First-principles data

compound  symmetry  system  experiment  functional  remark  result
L12 PdCu3  Pm-3m, no. 221  (111) surface plane, 6.4 Å film  -  PBE  -  work function φ 4.95 eV
In2Ga3As5  R3m  (11-20) surface, 4.1 Å film  -  PBEsol  -  ionization potential (IP) 5.21 eV
SnPb2SeTe2  P-3m1  (11-20) surface, 4.4 Å film  -  r2SCAN  -  electron affinity (EA) 3.39 eV
TiGe2 (titanium digermanide)  -  (010)-oriented film, about 11 Å thick, with Al for the outermost Ge  -  PBE  -  DOS within ~0.2 eV of E_F 0.703 states/eV per atom
GeCr2SiSe6  -  neutral Ge-on-Cr antisite defect (Ge_Cr) in a sheet, 30-atom cell, from the pure elements  -  LDA  doubtful: it includes the strain energy of another functional's geometry  formation energy E_f 0.66 eV
ThCr2Si2-type SrCo2P2  -  (101) surface plane, 10.6 Å film  -  SevenNet-0 (machine-learned potential)  -  surface energy σ 0.79 J/m²
orthorhombic CoNi2SiGe5  Imm2, no. 44  -  -  PBE  -  mean separation ⟨d⟩ between germanium and its 4 closest neighbors 2.465 Å
hexagonal tantalum molybdenum sulfide TaMoS4  P-6m2, no. 187  substitutional N on the S site (N_S) (next to 3 Mo), 1 in 16  -  MACE-MPA-0 (machine-learned potential)  doubtful: it includes the strain energy of another functional's geometry  energy of substitution 1.89 eV
orthorhombic barium fluoride  Pnma, no. 62  (001) surface plane, 16.0 Å film  -  PBEsol  -  ionization potential (IP) 6.81 eV
rutile magnesium fluoride  P4_2/mnm, no. 136  (001) surface plane, 7.6 Å film  -  r2SCAN  doubtful: it includes the strain energy of another functional's geometry  surface energy σ 1.20 J/m²
tetragonal TiRhCu2Al8 intermetallic  P422, no. 89  neutral O interstitial defect (O_i), 24-atom cell  -  PBEsol  -  maximum change in position of a host atom 0.155 Å
chalcopyrite copper gallium diselenide  -  (110) surface plane, 7.9 Å film  bulk CuGaSe2 (chalcopyrite, I-42d): band gap 1.65 eV  HSE06+D3(BJ)  -  calculated energy gap 2.18 eV
monoclinic LaTaO4 (lanthanum tantalate)  P2/c, no. 13  (010) surface plane, 5.7 Å film  -  PBE0@PBE  -  calculated smallest valence-to-conduction band gap at the same k-point 7.083 eV
monoclinic TaNbAl6 intermetallic  C2/m, no. 12  neutral missing Al atom (v_Al) (next to 8 Al, 1 Nb and 3 Ta), 24-atom cell, from the pure elements  -  PBEsol  -  formation energy E_f 2.82 eV
SnGe2SiO8  C2/m  Cl substituting for O (next to 2 Ge and 1 Si), 12.5% Cl  -  PBE0  -  calculated largest energy gap near the Fermi level 1.740 eV; calculated HOMO-LUMO gap 0.000 eV
tetragonal GeSiO4  I4_1md, no. 109  (110) surface plane, 6.5 Å film  -  HSE06@PBE  -  calculated energy gap 4.73 eV
trigonal In4TeSeS2  P3m1, no. 156  neutral In-on-S antisite defect (In_S) (site 1 of 2), 32-atom cell, from the pure elements  -  MACE-MPA-0+D3(BJ) (machine-learned potential)  -  formation energy E_f 2.05 eV
monoclinic LaScO3 (lanthanum scandate)  P2_1/m, no. 11  -  -  r2SCAN  doubtful: it includes the strain energy of another functional's geometry  ΔH_f -3.78 eV/atom
trigonal InAl2P2As  P3m1, no. 156  -  -  PBEsol  -  lattice constant a 4.014 Å; c 9.812 Å
rutile hafnium oxide  -  (001) surface plane, 9.6 Å film  -  vdW-DF-C09  -  ionization potential (IP) 5.91 eV
chalcopyrite copper aluminum ditelluride  -  (110) surface plane, 6.5 Å film  -  PBE  -  mean nearest-neighbour distance 2.584 Å; slab thickness d between the centres of the outermost atoms 4.971 Å; minimum interatomic distance 2.557 Å
tetragonal Bi2O2Se (bismuth oxyselenide)  I4/mmm, no. 139  (101) surface plane, 7.5 Å film  -  PBEsol  -  electron affinity (EA) 3.02 eV
orthorhombic iridium nickel germanide IrNiGe2  Pmn2_1, no. 31  (100) surface plane, 3.6 Å film  -  PBE  -  work function φ 4.65 eV
SnBiSbTe4  R-3m  -  -  r²SCAN+rVV10  -  mean atomic volume 33.4 Å³ per atom